Simulation summary

Compound & Symmetry & Theory & Result \\
\hline
Cu2 Ga2 Hf2 Ni1 Pd1 & P$\bar{4}$m2, tetragonal & r²SCAN & resistivity times mean free path along worst axis 19.5 ×10⁻¹⁶ Ω m² \\
La3Rh2PtSn3 & P-62m & r²SCAN & resistivity times mean free path along worst axis 33.4 ×10⁻¹⁶ Ω m² \\
Ca1 Ir4 La5 & C2/m, monoclinic & r²SCAN & resistivity times mean free path along worst axis 41.1 ×10⁻¹⁶ Ω m² \\
BaPtAl4 & Pmma & r²SCAN & resistivity times mean free path along worst axis 47.6 ×10⁻¹⁶ Ω m² \\
Al3 Ru1 Zr2 & P6$_3$/mmc, hexagonal & r²SCAN & resistivity times mean free path along worst axis 31.6 ×10⁻¹⁶ Ω m²; spin polarisation of current 13 % \\
Ho2 Ni2 Pb1 & Cmmm, orthorhombic & r²SCAN & resistivity times mean free path along worst axis 29.9 ×10⁻¹⁶ Ω m² \\
Pd1 Si3 Zr1 & P2/m, monoclinic & r²SCAN & resistivity times mean free path along worst axis 44.9 ×10⁻¹⁶ Ω m² \\
CrMn3Ge & Cm & r²SCAN & resistivity times mean free path along worst axis 28.9 ×10⁻¹⁶ Ω m² \\
Er1 Ge1 Pd2 & Pnma, orthorhombic & r²SCAN & resistivity times mean free path along worst axis 46.9 ×10⁻¹⁶ Ω m² \\
Co5 Mn1 Sc6 & Immm, orthorhombic & r²SCAN & resistivity times mean free path along worst axis 17.1 ×10⁻¹⁶ Ω m²; spin polarisation of current 61 % \\
VCr2Pt9 & P4/mmm & r²SCAN & resistivity times mean free path along worst axis 10.6 ×10⁻¹⁶ Ω m²; spin polarisation of current 9 % \\
Ti2AlB2 & Cmmm & r²SCAN & resistivity times mean free path along worst axis 30.8 ×10⁻¹⁶ Ω m² \\
Fe6 Ir1 Ni1 & Cmmm, orthorhombic & r²SCAN & resistivity times mean free path along worst axis 17.0 ×10⁻¹⁶ Ω m²; spin polarisation of current 84 % \\
P1 Sc1 Y1 & I4/mmm, tetragonal & r²SCAN & resistivity times mean free path along worst axis 22.5 ×10⁻¹⁶ Ω m²; spin polarisation of current 31 % \\
Cr1 Mn1 S4 & P2/m, monoclinic & r2SCAN+rVV10 & resistivity times mean free path along worst axis 61.2 ×10⁻¹⁶ Ω m²; spin polarisation of current 63 % \\
Co2 Mn1 & Cmcm, orthorhombic & r²SCAN & resistivity times mean free path along worst axis 12.4 ×10⁻¹⁶ Ω m²; spin polarisation of current 70 % \\